Calculations on the reaction Zn(CH3COO)2* → Zn vacancy + Zn(CH3COO)2(g) at a top Zn atom (originally bonded to 5 F) on ZnF2(110) (1.65 nm² cell) with ωB97M-V//r2SCAN+rVV10 (remark: not checked against measurements; a state may be metastable) yield a desorption energy of the etch product of 4.36 eV.
With r2SCAN+rVV10, we obtain for the reaction Ga(Me2amd)* + 2 F* → Ga vacancy + GaF2(Me2amd)(g) (Me2amd = N,N'-dimethylacetamidinate) at a top Ga atom (originally bonded to 6 F) on six-coordinated surface site of GaF3(01-12) (2.01 nm² cell) (remark: not checked against measurements) a desorption energy of the etch product of 5.49 eV.